SnSrRb2S4 [I-42m], in the K2SrSnS4 lattice
functional: r²SCAN
total (electronic + ionic) dielectric constant: 7.9

ordered Al0.5Ga0.5N [R3m], (0001) in-plane biaxial strain of -0.8%
functional: r²SCAN
total (electronic + ionic) dielectric constant: 8.7

MgBaPF [P4/nmm]
functional: r²SCAN
total (electronic + ionic) dielectric constant: 13.3

CdK2Rb2P2 [R-3m]
functional: GGA-PBEsol
remark: doubtful
total (electronic + ionic) dielectric constant: 8.9

ZnCdMg2Te4 [Cm], uniaxially strained by +0.75% along [010]
functional: GGA-PBEsol
total (electronic + ionic) dielectric constant: 9.6

LiHfPtGa [F-43m]
functional: GGA-PBEsol
total (electronic + ionic) dielectric constant: 23.6

RbLa2TlSe4 [P-6m2]
functional: GGA-PBEsol
total (electronic + ionic) dielectric constant: 15.0

Rb2K3AgO2Te [Pmm2], +1% biaxial strain in the (100) plane
functional: GGA-PBEsol
total (electronic + ionic) dielectric constant: 8.0

LiAlSe2 [R-3m]
functional: GGA-PBEsol
total (electronic + ionic) dielectric constant: 18.9

Ga2In2S2TeSe [Pm]
functional: GGA-PBEsol
remark: doubtful
total (electronic + ionic) dielectric constant: 18.9

antiperovskite Li3TeH
functional: LDA
total (electronic + ionic) dielectric constant: 16.5

WRb2O2F4 [C2/m], in the K2WO2F4 lattice
functional: r²SCAN+D3(BJ)
total (electronic + ionic) dielectric constant: 7.4